Computed values

When an O atom (neighbours Ga at 1.81 Å (which has 4 O), In at 2.17 Å (5 O), In at 2.21 Å (6 O); 3.6 Å from the defect) at an O vacancy holding one H (charge 0; as H on metal; the missing O was bonded to 2 In, 1 Ga and 1 Zn; nearest metals In at 1.9 Å, In at 2.1 Å, Zn at 2.2 Å, Ga at 3.3 Å and Ga at 3.4 Å) in amorphous InGaZnO₄ is calculated with LAK on r2SCAN geometries (remark: not checked against measurements; a learned potential made the glass; it may ionize in a larger cell; this form is never the stable one in HSE06), the isotropic ¹⁷O hyperfine constant a_iso is -63.1 MHz, the smallest-magnitude ¹⁷O A-tensor principal component is -52.4 MHz, the ¹⁷O hyperfine principal value (intermediate in magnitude) is -52.8 MHz and the ¹⁷O hyperfine coupling Azz (largest-magnitude principal value) is -83.9 MHz.
We ran HSE06 on r2SCAN geometries on an O atom (neighbours Zn at 1.98 Å (which has 5 O), Zn at 2.03 Å (3 O), Ga at 2.05 Å (5 O), In at 2.09 Å (4 O); 2.38 Å from the defect) at an O vacancy holding one H (charge 0; as H on metal; the missing O was bonded to 1 In and 2 Zn; nearest metals In at 1.6 Å, Zn at 2.2 Å, Zn at 2.4 Å, Zn at 3.1 Å and Ga at 3.4 Å) in non-crystalline In–Ga–Zn oxide with [In]:[Ga]:[Zn] = 1:1:2 (remark: not checked against measurements; a learned potential made the glass; it may ionize in a larger cell; this form is never the stable one in HSE06) and found that its isotropic ¹⁷O hyperfine constant a_iso is -48.6 MHz, its smallest-magnitude ¹⁷O A-tensor principal component is -32.5 MHz, its ¹⁷O hyperfine principal value (intermediate in magnitude) is -32.7 MHz and its ¹⁷O hyperfine coupling Azz (largest-magnitude principal value) is -80.4 MHz.
When an O atom (neighbours Ga at 1.86 Å (which has 3 O), Ga at 1.90 Å (4 O), In at 2.10 Å (5 O); 2.29 Å from the defect) at an O vacancy (charge +1; the missing O was bonded to 1 In, 1 Ga and 1 Zn; nearest metals Ga at 1.7 Å, Zn at 2.0 Å, In at 2.5 Å, Ga at 3.1 Å and In at 3.4 Å) in non-crystalline In–Ga–Zn oxide with [In]:[Ga]:[Zn] = 1:3:2 is calculated with LAK on r2SCAN geometries (remark: not checked against measurements; a learned potential made the glass; this form is never the stable one in HSE06), the isotropic ¹⁷O hyperfine constant a_iso is -65.4 MHz, the smallest-magnitude ¹⁷O A-tensor principal component is -56.4 MHz, the ¹⁷O hyperfine principal value (intermediate in magnitude) is -56.9 MHz and the ¹⁷O hyperfine coupling Azz (largest-magnitude principal value) is -82.9 MHz.
We ran r2SCAN on an O atom (neighbours Ga at 1.83 Å (which has 3 O), In at 2.16 Å (5 O), In at 2.29 Å (5 O); 2.95 Å from the defect) at an O vacancy (charge +1; the missing O was bonded to 3 In and 1 Ga; nearest metals Ga at 1.9 Å, In at 2.3 Å, In at 2.5 Å, In at 2.8 Å and In at 3.5 Å) in amorphous In-Ga-Zn oxide (In:Ga:Zn = 10:1:1) (remark: not checked against measurements; a learned potential made the glass; this form is never the stable one in HSE06) and found that its isotropic ¹⁷O hyperfine constant a_iso is -40.3 MHz, its smallest-magnitude ¹⁷O A-tensor principal component is -28.0 MHz, its ¹⁷O hyperfine principal value (intermediate in magnitude) is -28.1 MHz and its ¹⁷O hyperfine coupling Azz (largest-magnitude principal value) is -64.9 MHz.
When an O atom (neighbours Zn at 1.98 Å (which has 3 O), Zn at 2.01 Å (4 O), In at 2.11 Å (4 O), Zn at 2.14 Å (5 O); 2.71 Å from the defect) at an O vacancy (charge +1; the missing O was bonded to 1 In and 4 Zn; nearest metals Zn at 2.0 Å, Zn at 2.0 Å, Zn at 2.0 Å, In at 2.5 Å and Zn at 2.7 Å) in amorphous In-Zn-O with In:Zn = 1:5 is calculated with r2SCAN (remark: not checked against measurements; a learned potential made the glass; it may ionize in a larger cell; this form is never the stable one in HSE06), the isotropic ¹⁷O hyperfine constant a_iso is -20.2 MHz, the smallest-magnitude ¹⁷O A-tensor principal component is -13.4 MHz, the ¹⁷O hyperfine principal value (intermediate in magnitude) is -13.5 MHz and the ¹⁷O hyperfine coupling Azz (largest-magnitude principal value) is -33.6 MHz.
We ran LAK on r2SCAN geometries on an O atom (neighbours Ga at 1.82 Å (which has 4 O), Ga at 1.97 Å (6 O), Ga at 2.01 Å (4 O); 2.64 Å from the defect) at an O vacancy (charge +1; the missing O was bonded to 3 Ga; nearest metals Ga at 1.9 Å, Ga at 2.1 Å, Ga at 2.2 Å, Zn at 2.9 Å and Ga at 3.0 Å) in amorphous Ga-Zn-O with Ga:Zn = 5:1 (remark: not checked against measurements; a learned potential made the glass; it may ionize in a larger cell; this form is never the stable one in HSE06) and found that its isotropic ¹⁷O hyperfine constant a_iso is -91.0 MHz, its smallest-magnitude ¹⁷O A-tensor principal component is -82.0 MHz, its ¹⁷O hyperfine principal value (intermediate in magnitude) is -83.0 MHz and its ¹⁷O hyperfine coupling Azz (largest-magnitude principal value) is -109 MHz.
When an O atom (neighbours Zn at 1.94 Å (which has 4 O), Zn at 1.99 Å (4 O), Zn at 2.00 Å (4 O), Ga at 2.09 Å (5 O); 2.42 Å from the defect) at interstitial H (charge 0; as H on metal; nearest metals Zn at 1.7 Å, Zn at 1.7 Å, Zn at 2.4 Å, Ga at 3.0 Å and Ga at 3.3 Å) in amorphous Ga-Zn oxide (Ga:Zn = 1:5) is calculated with HSE06 on r2SCAN geometries (remark: a learned potential made the glass; this form is never the stable one in HSE06), the isotropic ¹⁷O hyperfine constant a_iso is -21.4 MHz, the smallest-magnitude ¹⁷O A-tensor principal component is 0.0 MHz, the ¹⁷O hyperfine principal value (intermediate in magnitude) is -0.2 MHz and the ¹⁷O hyperfine coupling Azz (largest-magnitude principal value) is -64.0 MHz.
We ran r2SCAN on an O atom (neighbours Ga at 1.85 Å (which has 4 O), Ga at 1.96 Å (4 O), Ga at 2.07 Å (5 O); 2.6 Å from the defect) at an O vacancy (charge +1; the missing O was bonded to 3 Ga; nearest metals Ga at 1.7 Å, Ga at 2.3 Å, Ga at 3.1 Å, Ga at 3.3 Å and Ga at 3.6 Å) in amorphous Ga₂O₃ (remark: not checked against measurements; a learned potential made the glass; this form is never the stable one in HSE06) and found that its isotropic ¹⁷O hyperfine constant a_iso is -57.4 MHz, its smallest-magnitude ¹⁷O A-tensor principal component is -48.1 MHz, its ¹⁷O hyperfine principal value (intermediate in magnitude) is -48.8 MHz and its ¹⁷O hyperfine coupling Azz (largest-magnitude principal value) is -75.3 MHz.
We ran LAK on r2SCAN geometries on an O atom (neighbours Ga at 1.83 Å (which has 3 O), Zn at 1.97 Å (4 O), Ga at 2.11 Å (5 O); 2.0 Å from the defect) at an O vacancy holding one H (charge 0; as H on metal; the missing O was bonded to 2 Ga and 2 Zn; nearest metals Zn at 1.9 Å, Zn at 2.0 Å, Ga at 2.4 Å, Ga at 2.4 Å and Zn at 3.1 Å) in amorphous Ga-Zn-O with Ga:Zn = 1:1 (remark: not checked against measurements; a learned potential made the glass; this form is never the stable one in HSE06) and found that its isotropic ¹⁷O hyperfine constant a_iso is -90.0 MHz, its smallest-magnitude ¹⁷O A-tensor principal component is -69.0 MHz, its ¹⁷O hyperfine principal value (intermediate in magnitude) is -70.0 MHz and its ¹⁷O hyperfine coupling Azz (largest-magnitude principal value) is -132 MHz.
When an O atom (neighbours Ga at 1.89 Å (which has 4 O), Zn at 1.96 Å (4 O), Zn at 2.00 Å (4 O), Zn at 2.14 Å (4 O); 2.67 Å from the defect) at an O vacancy (charge +1; the missing O was bonded to 4 Zn; nearest metals Zn at 1.9 Å, Zn at 2.0 Å, Zn at 2.3 Å, Zn at 2.5 Å and Zn at 2.6 Å) in non-crystalline In–Ga–Zn oxide with [In]:[Ga]:[Zn] = 1:3:6 is calculated with HSE06 on r2SCAN geometries (remark: not checked against measurements; a learned potential made the glass; it may ionize in a larger cell; this form is never the stable one in HSE06), the isotropic ¹⁷O hyperfine constant a_iso is -61.9 MHz, the smallest-magnitude ¹⁷O A-tensor principal component is -56.1 MHz, the ¹⁷O hyperfine principal value (intermediate in magnitude) is -56.6 MHz and the ¹⁷O hyperfine coupling Azz (largest-magnitude principal value) is -73.1 MHz.
When an O atom (neighbours Ga at 1.86 Å (which has 3 O), Zn at 1.93 Å (4 O), In at 2.06 Å (5 O); 3.09 Å from the defect) at an O vacancy (charge +1; the missing O was bonded to 2 Ga and 1 Zn; nearest metals Zn at 1.8 Å, Ga at 1.9 Å, Ga at 2.3 Å, Ga at 2.9 Å and Ga at 3.6 Å) in amorphous In-Ga-Zn oxide (In:Ga:Zn = 1:2:1) is calculated with LAK on r2SCAN geometries (remark: not checked against measurements; a learned potential made the glass; this form is never the stable one in HSE06), the isotropic ¹⁷O hyperfine constant a_iso is -54.9 MHz, the smallest-magnitude ¹⁷O A-tensor principal component is -44.8 MHz, the ¹⁷O hyperfine principal value (intermediate in magnitude) is -45.2 MHz and the ¹⁷O hyperfine coupling Azz (largest-magnitude principal value) is -74.7 MHz.
We ran LAK on r2SCAN geometries on an O atom (neighbours Zn at 2.03 Å (which has 4 O), In at 2.08 Å (4 O), In at 2.25 Å (4 O), In at 2.31 Å (6 O); 2.71 Å from the defect) at an O vacancy (charge +1; the missing O was bonded to 2 In, 1 Ga and 1 Zn; nearest metals In at 1.9 Å, Zn at 2.2 Å, Ga at 2.3 Å, In at 2.8 Å and Zn at 3.7 Å) in amorphous In-Ga-Zn oxide (In:Ga:Zn = 2:1:3) (remark: not checked against measurements; a learned potential made the glass; this form is never the stable one in HSE06) and found that its isotropic ¹⁷O hyperfine constant a_iso is -64.4 MHz, its smallest-magnitude ¹⁷O A-tensor principal component is -53.0 MHz, its ¹⁷O hyperfine principal value (intermediate in magnitude) is -53.5 MHz and its ¹⁷O hyperfine coupling Azz (largest-magnitude principal value) is -86.9 MHz.
When an O atom (neighbours Zn at 1.98 Å (which has 4 O), In at 2.08 Å (4 O), Ga at 2.20 Å (4 O), In at 2.39 Å (6 O); 1.7 Å from the defect) at an O vacancy holding one H (charge 0; as H on metal; the missing O was bonded to 2 In and 2 Ga; nearest metals In at 1.7 Å, Zn at 1.8 Å, Ga at 2.2 Å, Ga at 3.2 Å and Ga at 3.6 Å) in amorphous In-Ga-Zn oxide (In:Ga:Zn = 2:3:1) is calculated with HSE06 on r2SCAN geometries (remark: not checked against measurements; a learned potential made the glass; it may ionize in a larger cell; this form is never the stable one in HSE06), the isotropic ¹⁷O hyperfine constant a_iso is -52.0 MHz, the smallest-magnitude ¹⁷O A-tensor principal component is -33.5 MHz, the ¹⁷O hyperfine principal value (intermediate in magnitude) is -33.7 MHz and the ¹⁷O hyperfine coupling Azz (largest-magnitude principal value) is -88.8 MHz.
When an O atom (neighbours Ga at 1.89 Å (which has 5 O), In at 2.15 Å (4 O), In at 2.22 Å (6 O); 3.09 Å from the defect) at an O vacancy (charge +1; the missing O was bonded to 1 In, 1 Ga and 1 Zn; nearest metals Ga at 1.7 Å, In at 2.0 Å, Zn at 2.3 Å, In at 3.2 Å and Zn at 3.4 Å) in non-crystalline In–Ga–Zn oxide with [In]:[Ga]:[Zn] = 4:2:3 is calculated with LAK on r2SCAN geometries (remark: not checked against measurements; a learned potential made the glass; this form is never the stable one in HSE06), the isotropic ¹⁷O hyperfine constant a_iso is -51.6 MHz, the smallest-magnitude ¹⁷O A-tensor principal component is -35.9 MHz, the ¹⁷O hyperfine principal value (intermediate in magnitude) is -36.4 MHz and the ¹⁷O hyperfine coupling Azz (largest-magnitude principal value) is -82.5 MHz.
When an O atom (neighbours Zn at 2.07 Å (which has 4 O), In at 2.08 Å (5 O), In at 2.11 Å (6 O), Zn at 2.21 Å (5 O); 2.52 Å from the defect) at interstitial H (charge 0; as H on metal; nearest metals Zn at 1.7 Å, Zn at 1.8 Å, Zn at 2.9 Å, In at 3.1 Å and Zn at 3.2 Å) in amorphous In-Zn-O with In:Zn = 1:2 is calculated with r2SCAN (remark: a learned potential made the glass; this form is never the stable one in HSE06), the isotropic ¹⁷O hyperfine constant a_iso is -36.3 MHz, the smallest-magnitude ¹⁷O A-tensor principal component is -20.1 MHz, the ¹⁷O hyperfine principal value (intermediate in magnitude) is -20.2 MHz and the ¹⁷O hyperfine coupling Azz (largest-magnitude principal value) is -68.4 MHz.
When an O atom (neighbours Ga at 1.99 Å (which has 4 O), In at 2.10 Å (5 O), In at 2.19 Å (6 O), In at 2.23 Å (6 O); 2.78 Å from the defect) at an O vacancy (charge +1; the missing O was bonded to 2 Ga; nearest metals Ga at 1.9 Å, Ga at 2.4 Å, Zn at 2.7 Å, Ga at 2.9 Å and Zn at 3.0 Å) in non-crystalline In–Ga–Zn oxide with [In]:[Ga]:[Zn] = 1:4:1 is calculated with HSE06 on r2SCAN geometries (remark: not checked against measurements; a learned potential made the glass; this form is never the stable one in HSE06), the isotropic ¹⁷O hyperfine constant a_iso is -90.0 MHz, the smallest-magnitude ¹⁷O A-tensor principal component is -80.0 MHz, the ¹⁷O hyperfine principal value (intermediate in magnitude) is -80.0 MHz and the ¹⁷O hyperfine coupling Azz (largest-magnitude principal value) is -111 MHz.